Simulation summary

Pd8AlSi2 (#12) by DFT (r2SCAN) => real dielectric function ε1(633 nm) -2.7, imaginary part of the relative permittivity at 633 nm 18
ZrTiPd (#107) by DFT (r2SCAN) => average QTAIM atomic volume of Zr 18.8 Å3, average QTAIM atomic volume of Ti 12.8 Å3, average QTAIM atomic volume of Pd 22.4 Å3